Calculated properties

N vacancy decorated with 2 H atoms in the interfacial region of Si3N4 on the polar faces of GaN, interface 2, GaN (000-1) (N face)/amorphous Si3N4, d = 1.4 Å into the Si3N4 by HSE06 (remark: one site in one model; not checked against measurements) -> binding energy against dissociation into 2 free H atoms (positive = bound), with charge +1 conserved 6.05 eV, energy released on binding 2 free H atoms, EF = E_CBM of GaN 5.14 eV